Calculated properties

* monoclinic magnesium zinc oxide MgZnO2 [#8], -1% isotropic strain within the (100) plane: PET-MAD-S 1.6 (machine-learned potential) volume 11.7 Å³/atom
* NdTiO2S [P4/mmm]: MACE-MPA-0 (machine-learned potential) formation energy -2.55 eV/atom
* hexagonal K2Zn3N2Te [#191], under 1 GPa pressure: DFT-LDA lattice constant a 6.128 Å, density 3.874 g/cm³, mean distance to the nearest neighbour 2.256 Å, shortest distance from Te to its first shell of neighbours 3.538 Å, longest distance from Te to its first shell of neighbours 3.538 Å, change in volume -2.801 %
* orthorhombic intermetallic FeMnPtNi [#47], +2% isotropic strain within the (001) plane: DFT (PBEsol) net magnetic moment 0.00 μB/atom
* rhombohedral PdBrI [#160]: rev-vdW-DF2 volume 26.2 Å³/atom
* ScVBr6 [P-31m], +2% uniaxial strain along [1-100], other dimensions held: rVV10 net magnetic moment 0.25 μB/atom
* tetragonal cesium silver indium arsenide CsAg2In2As3 [#115]: DFT (PBEsol) formation energy -0.15 eV/atom
* PbZnSe2, sheet, +4.5% biaxial strain in its plane: DFT (PBE) energy relative to the unstrained cell 30.90 meV/atom, mean in-plane stress, positive in tension 2.837 N/m
* molybdenum tungsten sulfide MoWS4, 2D form, biaxial in-plane strain ε = +1.5%: DFT (PBEsol) energy relative to the unstrained cell 6.543 meV/atom, mean in-plane stress, positive in tension 2.538 N/m
* hexagonal intermetallic YPt5 [#191]: RPBE volume 18.7 Å³/atom
* trigonal GeSiC2 [#156], +1.2% isotropic strain within the (11-20) plane: HSE06 hybrid DFT calculated band gap 3.07 eV
* orthorhombic intermetallic Ni2AgCuAl2 [#38], +3.6% isotropic strain within the (001) plane: DFT (PBEsol) longest distance from Al to its first shell of neighbours 3.162 Å, strain normal to the (001) plane -1.917 %
* monoclinic ZnWO4: DFT-LDA calculated smallest direct gap 2.724 eV
* trigonal NbWSe3Te [#156]: RPBE density of states within about 0.2 eV of the Fermi level 0.509 states/eV per atom
* trigonal gold gallium aluminum phosphide AuGaAlP3 [#156]: PET-OMat-S (machine-learned potential) bulk modulus 79 GPa
* Pt5PdGe2Si [Amm2], at 9 GPa: PET-OMAD-S (machine-learned potential) volume 14.2 Å³/atom